Calculations on a Ga atom (bonded to 3 C, and to Ge of the surface) of intact adsorbed GaMe3 on p(2×2) asymmetric-dimer reconstruction of clean Ge(100) (coverage 0.78 × 10¹⁴ cm⁻²) with PBEsol ΔSCF on r2SCAN+rVV10 geometries (remark: not checked against measurements; at best metastable, as a reacted form is lower) yield a Ga 2p3/2 XPS chemical shift vs. Ga bonded to 3 C in gas-phase TMGa of -2.94 eV.
With HSE06 ΔSCF on r2SCAN+rVV10 geometries, we obtain for a Ga atom (in CH4GaO; bonded to O and C, and to 2 O of the surface) of the adsorbed product of the step O-GaMe2* + H2O → O-GaMe(OH)* + CH4 (earlier: GaMe3 binds at O-H and loses Me as CH4) on hydroxylated (010) face of beta-Ga2O3 bearing 5.8 terminal and 5.8 bridging OH groups per square nanometer (coverage 0.73 × 10¹⁴ cm⁻²) (remark: its lab check passed, but had no case like this; the product may have lower forms) a Ga 2p3/2 CLS relative to the substrate component of 0.42 eV.
Calculations on a surface Ga atom (bonded to 3 N, and to Cl of the adsorbate; 0.2 Å below the adsorbate-free surface's top heavy atom; one of 2 alike) beside reacted SiCl4 (split into Cl3Si (on Ga and N) and Cl (on Ga)) on bare GaN(10-10) (coverage 1.01 per nm²) with PBEsol ΔSCF on r2SCAN+rVV10 geometries (remark: its lab check passed, but had no case like this; other products may be lower) yield a Ga 2p3/2 CLS relative to the substrate component of 0.40 eV.
Calculations on a surface Ga atom (bonded to 3 As, and to F of the adsorbate; 0.2 Å below the adsorbate-free surface's top heavy atom) beside reacted XeF2 (split into Xe (with no bond to the surface), F (on Ga) and F (on As)) on bare GaAs(110) (coverage 0.74 per nm²) with PBEsol ΔSCF on r2SCAN+rVV10 geometries (remark: its lab check passed, but had no case like this; other products may be lower) yield a Ga 2p3/2 CLS relative to the substrate component of -0.05 eV.